ordered PbSi₀.₂₅Ge₀.₇₅ [P3m1, No. 156], under biaxial strain of -1.5% in the (101̄0) plane
functional: SevenNet-0 (machine-learned potential)
E_strained − E_unstrained: 1.480 meV per atom
⟨σ_∥⟩ (tension positive): -0.432 GPa

cesium lithium molybdenum fluoride (Cs₂LiMoF₆) [Fm3̄m, No. 225]
functional: DFT-r2SCAN
V/N: 16 Å^3/atom

barium tantalum oxide (Ba₃Ta₂O₈) [R3̄m, No. 166]
functional: DFT-PBEsol
V/N: 17 Å^3/atom

cesium gold fluoride (CsAuF₆) [R3̄m, No. 166], under biaxial strain of +0.5% in the (0001) plane
functional: PBEsol+D3(BJ)
theoretical E_g^dir: 2.104 eV

Pb₃ZnSe₃Te [R3m, No. 160]
functional: DFT-r2SCAN
remark: without LO-TO splitting
top zone-centre optical mode: 159 1/cm

ordered Sr₀.₂Ca₀.₈O [C2/m, No. 12], under biaxial strain of -1.6% in the (001) plane
functional: DFT-PBEsol
minimum optical phonon frequency ω_min at the Γ point (imaginary modes negative): 134.1 1/cm
mean high-frequency relative permittivity: 3.880
n_∞ (orientational average): 1.970

Ni-Sn compound NiSn [P6₃/mmc, No. 194], with the lattice vectors of IrSn
functional: SCAN
total magnetic moment per atom: 0.1 Bohr magnetons per atom

Sr₂Mg₂Au₂SiGe₃ [C2, No. 5]
functional: DFT-PBEsol
V/N: 21 Å^3/atom